First-principles data

AlTiN₂ (No. 141), interstitial Fe diffusion, ordered alloy by r2SCAN meta-GGA -> net Bader charge of the Fe atom in the transition state -0.09 e, m_Fe at the TS 0 μB, relaxation volume at the saddle point 18.6 Å^3, minimum Fe-N distance at the transition state 1.76 Å, minimum Fe-Ti distance at the transition state 1.82 Å, minimum Fe-Al distance at the transition state 2.08 Å
hafnium diboride (No. 191), Fe diffusion via vacancies, substitutional on the Hf site, paired with V_Hf by r2SCAN meta-GGA -> net atomic charge of Fe from Bader analysis, lowest-energy state 0.89 e, magnetic moment of Fe in the lowest-energy state 3.13 μB, relaxation volume in the lowest-energy state -6.7 Å^3, nearest iron-boron separation in the lowest-energy state 2.46 Å, nearest iron-hafnium separation in the lowest-energy state 3.11 Å
hafnium nitride (No. 225), Fe diffusion via vacancies, substitutional on the Hf site, paired with V_Hf by r2SCAN meta-GGA -> net atomic charge of Fe from Bader analysis, lowest-energy state 1.01 e, magnetic moment of Fe in the lowest-energy state 3.10 μB, relaxation volume in the lowest-energy state -5.4 Å^3, nearest iron-nitrogen separation in the lowest-energy state 2.24 Å